* Y₂NiZn(110) [P4/mmm, No. 123], d_slab = 7.2 Å: DFT-r2SCAN E_vac − EF 3.4 eV
* potassium hexafluoroiridate(V) [R3̄m, No. 166], (112̄0) surface plane, d_slab = 11.4 Å: DFT-PBEsol E_vac − EF 7.0 eV
* Mo4Co3 [P6/mmm]: HISS cell volume per atom 13 Å³ per atom
* Pt₈Sn [I4/mmm, No. 139]: DFT-HSE06 electronic density of states near the Fermi level (within about 0.2 eV) 0.760 states/eV per atom
* orthorhombic silver indium diselenide(100), d_slab = 7.3 Å: HISS (remark: doubtful: it includes the strain energy of another functional's geometry) surface energy γ 0.3 J/m^2
* MgPt₇ [Fm3̄m, No. 225], point defect Ag_Pt (next to 12 Pt), substituted fraction x = 1/28: optB88-vdW (remark: doubtful: it includes the strain energy of another functional's geometry) substitution energy 0.6 eV
* Ti6MoCo5 [C2/m], Ir substituting for Co (site 2 of 3), 1 in 15: DFT-r2SCAN (remark: doubtful: the cells may be in different spin or electronic states, so their differences needn't come from the stated change) cell parameter a 4.274 Å, unit-cell parameter b 12.81 Å, c-axis lattice parameter 6.038 Å, mean dopant–neighbour distance over the 14 closest atoms 2.808 Å, ΔV/V (per-atom volumes) 3.625 %
* LaRhAl₂, (001)-oriented film, film thickness ~11 Å, plane indexed on the ordered lattice, Ga replacing the outermost Al atoms: DFT-PBEsol mean distance to the closest neighbouring atom 2.583 Å, distance between the outermost atomic planes 9.663 Å, first-neighbor distance from a substitutional site to the film's host atoms 2.526 Å